Simulation summary

the gas-phase dissociative ionization e⁻ + SiCl3(OiPr) → SiCl2(OiPr) + Cl⁺ + 2 e⁻ / ωB97M-V//ωB97X-D3(BJ) (remark: not checked against measurements) / E_th (thermochemical, 0 K): 17.89 eV
monoclinic HfO2, N–N defect pair (N_O–N_O), charge -1, spin 1/2, on the O site with 4 Hf at a mean 2.20 Å and the O site with 4 Hf at a mean 2.20 Å, about Ci symmetry, nucleus: O with 3 Hf at 2.03 to 2.11 Å, 2.94 Å from the atom with the most spin, mean of 2 alike / DD-PBE0 on HSE06 geometries (remark: this charge is never the stable one) / isotropic hyperfine parameter a for ¹⁷O: -2.67 MHz / electron–nuclear dipolar coupling constant T for ¹⁷O (A∥ = A_iso + 2T): -1.14 MHz / electric quadrupole interaction constant eQV_zz/h of O-17: -0.72 MHz / integrated spin magnetization in the atom's Voronoi volume: 0.005 electrons
Si40C44H60 model of a-SiC:H at 42 at% H, reaction Si-Si + H2 → Si-H + H-Si of one molecule with one Si-Si bond, at one 2.4 Å bond picked as typical, with the attacked Si bonded to 3 C and 1 Si, and the leaving Si to 1 H, 1 C and 2 Si at angles of 106°, 107° and 115° to the bond, with the molecule beside it, before it reacts / r²SCAN+rVV10 (remark: the glass is a bond-switching model) / net charge on the attacked Si by Bader partitioning: 2.21 e / q_Bader(leaving Si): 1.09 e / Bader charge q of the attacking H from the incoming molecule: 0.00 e / Bader charge of the transferred hydrogen: -0.01 e
Si0.5Ge0.5(100) 2×1 with a single Cl bonded to each dimer atom, etch step (*Ge)GeCl3 + Cl(g) → *Ge• + GeCl4(g) (Cl• breaking the last Ge-Ge back bond; once the site has reacted with 2 Cl2), Ge site with initial bonds d(Ge–Cl) = 2.17, 2.17 and 2.18 Å, d(Ge–Ge) = 2.57 Å, A_cell = 1.22 nm² / r²SCAN+rVV10 (remark: this method missed its lab check on barriers; a lower path may exist; includes the strain of a crowded layer; one random arrangement of the alloy; semilocal DFT tends to lower or remove radicals' barriers) / forward activation barrier starting from the adsorbed reactant: 0.40 eV / backward barrier from the adsorbed product state: 3.68 eV / overall barrier including desorption (largest rise from any state to a later one): 0.40 eV